[r2SCAN+rVV10] Y4RhTe3 (P2/c): Bader partial charge averaged over Y sites = 1.69 e, Bader partial charge averaged over Rh sites = -2.49 e, Bader partial charge averaged over Te sites = -1.42 e
[r2SCAN+rVV10] C20H32CdN4O6S2 (P-1, No. 2): Bader partial charge averaged over N sites = -1.13 e, Bader partial charge averaged over H sites = 0.09 e, Bader partial charge averaged over Cd sites = 1.27 e, Bader partial charge averaged over C sites = 0.10 e, Bader partial charge averaged over O sites = -1.41 e, Bader partial charge averaged over S sites = 3.41 e
[r2SCAN+U] Mg3Co2O7 (Cmc21, No. 36): Bader partial charge averaged over Mg sites = 1.76 e, Bader partial charge averaged over Co sites = 1.66 e, Bader partial charge averaged over O sites = -1.23 e
[DFT-r2SCAN] CsK4Pd3F12 (Im-3, No. 204): Bader partial charge averaged over Cs sites = 0.93 e, Bader partial charge averaged over K sites = 0.90 e, Bader partial charge averaged over Pd sites = 1.26 e, Bader partial charge averaged over F sites = -0.69 e
[DFT-r2SCAN] Li2Cr2O7·2H2O (C2/c): Bader partial charge averaged over Li sites = 0.92 e, Bader partial charge averaged over Cr sites = 2.19 e, Bader partial charge averaged over O sites = -0.97 e, Bader partial charge averaged over H sites = 0.62 e
[r2SCAN+rVV10] Cs2CoPd2S4 (Fmmm, No. 69): Bader partial charge averaged over Cs sites = 0.80 e, Bader partial charge averaged over Co sites = 0.66 e, Bader partial charge averaged over Pd sites = 0.25 e, Bader partial charge averaged over S sites = -0.69 e
[r2SCAN+U] RbK2PuO5 (Immm, No. 71): Bader partial charge averaged over Rb sites = 0.87 e, Bader partial charge averaged over K sites = 0.85 e, Bader partial charge averaged over Pu sites = 2.72 e, Bader partial charge averaged over O sites = -1.06 e
[DFT-r2SCAN] silver gallium germanium sulfide (I-4, No. 82): Bader partial charge averaged over Ag sites = 0.45 e, Bader partial charge averaged over Ga sites = 1.32 e, Bader partial charge averaged over Ge sites = 1.43 e, Bader partial charge averaged over S sites = -0.80 e
[DFT-r2SCAN] Ca3PdPt8 (R3m, No. 160): Bader partial charge averaged over Ca sites = 1.43 e, Bader partial charge averaged over Pd sites = -0.05 e, Bader partial charge averaged over Pt sites = -0.53 e
[DFT-r2SCAN] Hf3Mn2Pt (P4/mmm, No. 123): Bader partial charge averaged over Hf sites = 1.31 e, Bader partial charge averaged over Mn sites = -1.13 e, Bader partial charge averaged over Pt sites = -1.68 e
[DFT-r2SCAN] Mg3Rh2PtZn3 (P-62m, No. 189): Bader partial charge averaged over Mg sites = 1.58 e, Bader partial charge averaged over Rh sites = -1.28 e, Bader partial charge averaged over Pt sites = -2.03 e, Bader partial charge averaged over Zn sites = -0.05 e
[DFT-r2SCAN] Sr2Ni4Ga3Sn (P-4m2, No. 115): Bader partial charge averaged over Sr sites = 1.36 e, Bader partial charge averaged over Ni sites = -0.58 e, Bader partial charge averaged over Ga sites = -0.12 e, Bader partial charge averaged over Sn sites = -0.06 e
[DFT-r2SCAN] Ti3Nb3Sb2 (Pmm2, No. 25): Bader partial charge averaged over Ti sites = 0.86 e, Bader partial charge averaged over Nb sites = 0.09 e, Bader partial charge averaged over Sb sites = -1.44 e
[DFT-r2SCAN] LaRuPtGa2 (P4/nmm, No. 129): Bader partial charge averaged over La sites = 1.59 e, Bader partial charge averaged over Ru sites = -0.84 e, Bader partial charge averaged over Pt sites = -1.41 e, Bader partial charge averaged over Ga sites = 0.33 e
[DFT-r2SCAN] Pt3CuSi5 (C2/c, No. 15): Bader partial charge averaged over Pt sites = -1.84 e, Bader partial charge averaged over Cu sites = 0.30 e, Bader partial charge averaged over Si sites = 1.04 e
[DFT-r2SCAN] Y2MoO6 (P42/mnm, No. 136): Bader partial charge averaged over Y sites = 2.27 e, Bader partial charge averaged over Mo sites = 2.93 e, Bader partial charge averaged over O sites = -1.25 e